First-principles data

With HSE06, we obtain for Mg7S2Se2Te3 (R3m) a theoretical smallest direct gap of 2.339 eV. With HSE06, we obtain for tetragonal ordered Mg0.25Cd0.25Hg0.5Se (I-42m) (ε_biax = +3% in the (110) plane) a theoretical smallest direct gap of 0.853 eV, an energy relative to the unstrained cell of 12.40 meV/atom and a mean in-plane stress, positive in tension of 2.351 GPa. With v2-sregTM, we obtain for NbSe2 (P63/mmc) (-3% biaxial strain in the (0001) plane) a density of states within about 0.4 eV of the Fermi level of 0.583 states/eV per atom. With optPBE-vdW, we obtain for tetragonal Ba2Pd4AuP3 (P-4m2) a formation energy of -0.7 eV per atom. Calculations on rhombohedral TaSeS (R3m) (R3m atomic arrangement with 25% mixed pairs) with LDA yield a density of states within about 0.4 eV of the Fermi level of 0.661 states/eV per atom. With PBEsol+SOC, we obtain for cubic elemental iron (Fe) (Fm-3m) (applied [001]–[110] shear of +2.4%) a magnetic moment of 0.4 μB per atom. Experimentally, unstrained Fe (bcc α) has a saturation moment per atom of 2.2 μB. With r2SCAN, we obtain for monoclinic Sn3PbO8 (Pm) (ε_biax = -2% in the (001) plane) a volume of 12 Å³ per atom. Calculations on monoclinic HfZr2Ni4As4 (Pm) with LDA yield a theoretical band gap of 0.0 eV. With PBEsol, we obtain for Pb2Zn3S4Se (R3m) a volume of 25 Å³ per atom. Calculations on monoclinic Pd5Ni4 (C2/m) with PET-OMat-S (machine-learned potential) (remark: without LO-TO splitting) yield a highest zone-center phonon of 230 cm⁻¹. With PBEsol+DMFT, we obtain for cubic WRu (Pm-3m) (lattice parameters set to TiRu values) a theoretical band gap of 0.0 eV. As measured, unstrained WRu (phase not stated) has a band gap of 0 eV (a metal, no gap). Calculations on orthorhombic Sr4TiGeO8 (Cmmm) with MS0 (remark: doubtful: it includes the strain energy of another functional's geometry) yield a formation energy of -3.0 eV per atom.